Computed values

formula  symmetry  functional  remark  mixing enthalpy with respect to Pm Pt2S3Se and Pm Pt2S3Te [meV per atom]
ordered PtS1.5Te0.25Se0.25  Cm  SOGGA  doubtful: it includes the strain energy of another functional's geometry  1.577